Simulation summary

Q: What does r2SCAN+rVV10 give for Al (111) [Fm-3m]/ZrTe<sub>2</sub> (0001) [P-3m1], fit 2?
A: The ideal work of separation (W<sub>sep</sub>) is 0.621 J m⁻², the minimum atom–atom distance between film and substrate is 2.87 Å and the CPD is -0.979 eV.

Task: estimate the r2SCAN+rVV10 result for SiC<sub>2</sub>N<sub>4</sub> (110) [Pn-3m]/AlGaAs<sub>2</sub> (100) [P-4m2] [zincblende (110)].
Answer: ideal work of separation (W<sub>sep</sub>) 0.850 J m⁻², minimum atom–atom distance between film and substrate 1.90 Å and interface dipole potential step ΔV 1.11 eV